Calculated properties

According to r2SCAN+rVV10, one H2 molecule on free-standing monolayer 1H-WSe2 with two Se vacancies, one in each face and as close as they can be (at the penetration transition state) (remark: the gas bonds to the opening on its way, and may stay there; the molecule splits and forms again on the way; the molecule can also react with the sheet) has a hole enlargement (displacement away from the guest in the sheet plane, averaged over the nearest atoms) of -0.01 Å, a max. atomic displacement (sheet) of 0.20 Å, a distortion energy of the sheet of 0.30 eV and a total magnetization of 0.00 Bohr magnetons.
According to r2SCAN+rVV10, one N2 molecule on free-standing monolayer h-BN with a four-atom hole (one N and its three neighbours) whose 6 rim atoms are replaced by O (at the transition state for passing through) has a hole enlargement (displacement away from the guest in the sheet plane, averaged over the nearest atoms) of 0.03 Å, a max. atomic displacement (sheet) of 0.24 Å, a distortion energy of the sheet of 0.07 eV and a total magnetization of 0.00 Bohr magnetons.